Task: estimate the G0W0@r2SCAN, with spin-orbit coupling where it matters, averaged at 300 K, over all directions result for SrAgP [P63/mmc] (start: r²SCAN, carriers: electrons).
Answer: mean effective mass of conduction electrons from one-shot GW 0.11 m₀

Q: What does G0W0@r2SCAN, with spin-orbit coupling where it matters, averaged at 300 K, over all directions give for MgSiAsP [I2_12_12_1] (start: r²SCAN, carriers: electrons)?
A: The mean effective mass of conduction electrons from one-shot GW is 0.37 m₀.